First-principles data

Compound & Symmetry & Theory & Bulk modulus K [GPa] \\
\hline
double perovskite NbHoSr2O6 & - & r²SCAN & 151 \\
Fe2AgS3 & P21/c, #14 & r²SCAN & 51 \\
PtNi3N & Pm-3m, #221 & r²SCAN & 238 \\
CsCoCl3·2H2O & Pcca, #54 & r2SCAN+U & 21 \\
PdMoZrHf & P4mm, #99 & r²SCAN & 157 \\
UH4C8O6 & P-1 & r2SCAN+rVV10 & 27 \\
VNbGe2Sb2 & P4mm, #99 & r²SCAN & 128 \\
La2YInC & P4/mmm & r²SCAN & 65 \\
Co2AgF12 & P-1, #2 & r2SCAN+U+rVV10 & 29 \\
Bi3Au & P21/m, #11 & r2SCAN+rVV10 & 52 \\
antipovite (Cu5O10P2) & - & r²SCAN & 76 \\
InCuZr2 & P4/mmm, #123 & r²SCAN & 111 \\